Calculated properties

Crystal & Symmetry & Functional & G-modulus [GPa] & Young's modulus E [GPa] \\
\hline
Zr2TaC2 & C2/c & DFT-r2SCAN & 130 & 317 \\
cubic TiZn intermetallic & No. 227 & DFT-r2SCAN & 43 & 115 \\
rhombohedral RbIn intermetallic & No. 166 & DFT-r2SCAN & 3 & 8 \\
tetragonal lanthanum tin oxide (LaSnO) & No. 129 & r²SCAN+rVV10 & 30 & 79 \\
cubic manganese indium carbide (Mn$_{3}$InC) & No. 221 & DFT-r2SCAN & 69 & 173 \\
orthorhombic ZrMoAl intermetallic & No. 63 & DFT-r2SCAN & 75 & 193 \\
hexagonal Hf$_{2}$TcFe$_{3}$ intermetallic & No. 194 & DFT-r2SCAN & 76 & 199 \\
rhombohedral NaGe$_{3}$SbTe$_{5}$ & No. 160 & r²SCAN+rVV10 & 24 & 60 \\
monoclinic calcium aluminum nitride (Ca$_{3}$AlN$_{3}$) & No. 14 & r²SCAN+rVV10 & 54 & 139 \\
tetragonal thorium technetium silicide (ThTc$_{2}$Si$_{2}$) & No. 139 & DFT-r2SCAN & 34 & 94 \\
triclinic AlSb$_{2}$Te$_{2}$Br$_{4}$ & No. 2 & r²SCAN+rVV10 & 4 & 12 \\
orthorhombic Sr$_{3}$Au$_{11}$ intermetallic & No. 71 & r²SCAN+rVV10 & 22 & 62 \\
trigonal titanium carbide (Ti$_{6}$C) & No. 162 & DFT-r2SCAN & 77 & 193 \\
tetragonal niobium germanide (Nb$_{3}$Ge$_{2}$) & No. 127 & DFT-PBEsol & 98 & 252 \\
orthorhombic perovskite YInO$_{3}$ & - & DFT-r2SCAN & 63 & 169 \\
tetragonal ordered Sn$_{0.5}$Ge$_{0.25}$Si$_{0.25}$ & No. 122 & DFT-r2SCAN & 39 & 97 \\